Crystal & Symmetry & Method & Remark & top zone-centre optical mode [1/cm] \\
\hline
tetragonal ordered HgS0.5Se0.5 & I-42d & PET-OMAD-S (machine-learned potential) & without LO-TO splitting & 259 \\
BaPtAl2 & R3m & SevenNet-0 (machine-learned potential) & without LO-TO splitting & 366 \\
Y3AgAl3Ge2 & P-62m & PET-OMat-S (machine-learned potential) & without LO-TO splitting & 270 \\
rhombohedral scandium bismuth oxide (Sc6BiO12) & R-3 & MACE-MPA-0 (machine-learned potential) & without LO-TO splitting & 642 \\
Sc5As4S & I4/m & PBEsol & without LO-TO splitting & 275 \\
orthorhombic Al2As4In3Sb & Imm2 & PBEsol & without LO-TO splitting & 343 \\
monoclinic magnesium lead sulfide (MgPbS2) & C2/m & PBEsol & without LO-TO splitting & 268 \\
orthorhombic intermetallic Ta6Mo5Co & Immm & PBEsol & without LO-TO splitting & 258 \\
BaCu4P2 & C2/m & PET-OMat-S (machine-learned potential) & without LO-TO splitting & 329 \\
tetragonal yttrium gold telluride (Y5AuTe4) & I4/m & PBEsol & without LO-TO splitting & 178 \\
TaNbWMo & P4mm & MACE-MPA-0 (machine-learned potential) & without LO-TO splitting & 235 \\
tetragonal intermetallic MoPtNi2 & I4/mmm & PBEsol & without LO-TO splitting & 244 \\